Calculations on Hf3Mg5 in P-6m2 with r²SCAN+rVV10 yield an E_form of 0.03 eV/atom. Calculations on a neutral missing Cu atom in CuTe3Y4 in R-3m with r²SCAN+rVV10 yield a total magnetic moment change ΔM upon vacancy formation of 0.00 μ_B.